First-principles data

r2SCAN meta-GGA predicts that Cs2BaMg2S4 in No. 12 has a mean electron mass of 0.35 electron masses. r2SCAN meta-GGA predicts that Ca2MgSe3 in No. 164 has a mean electron mass of 0.43 electron masses. DFT (PBEsol) gives BaSrSnS4 in No. 40 a mean electron mass of 0.44 electron masses. DFT (PBEsol) gives FrFeF6 in No. 148 (remark: doubtful) a mean electron mass of 5.16 electron masses. DFT (PBEsol) predicts that InGaS2 in P21/m has a mean electron mass of 0.36 electron masses. DFT-LDA gives RbLiO2 in No. 194 a mean electron mass of 0.43 electron masses. SCAN+rVV10 gives TlGaSSe in No. 12 a mean electron mass of 0.24 electron masses. HSE06 hybrid DFT predicts that SrAg2S2 in No. 164 has a mean electron mass of 0.20 electron masses. r2SCAN meta-GGA predicts that InAlPSb in No. 156 has a mean electron mass of 0.10 electron masses. r2SCAN meta-GGA predicts that Na2InGaH4 in No. 38 (remark: doubtful) has a mean electron mass of 0.33 electron masses. DFT (PBEsol) predicts that chalcopyrite LiGaTe2 (remark: doubtful) has a mean electron mass of 0.50 electron masses. DFT (PBEsol) gives BaK2SnS2Se2 in No. 5 a mean electron mass of 0.34 electron masses.